Simulation summary

* ordered Ga0.75Al0.25N [Pm, No. 6]: ensemble Monte Carlo (on r²SCAN's valleys corrected by HSE06) mean electron velocity over the first 50 nm of travel (E = 300 kV/cm) 3.22 10⁷ cm/s, electron vd (300 kV/cm) 2.81 10⁷ cm/s
* Ca3GaN3 [P63/m, No. 176], bands: r2scan, direction: fastest, kelvin: 300, field: 300, length: 50: Monte Carlo on r²SCAN's valleys mean electron velocity over the first 50 nm of travel (E = 300 kV/cm) 1.91 10⁷ cm/s, electron mobility parallel to the electric field (Monte Carlo) 430 cm2/V·s
* Ga2AlN3 [Cmc21], bands: hse06, direction: fastest, kelvin: 300, field: 300, length: 50: ensemble Monte Carlo (on r²SCAN's valleys corrected by HSE06) mean electron velocity over the first 50 nm of travel (E = 300 kV/cm) 3.06 10⁷ cm/s, electron mobility parallel to the electric field (Monte Carlo) 1400 cm2/V·s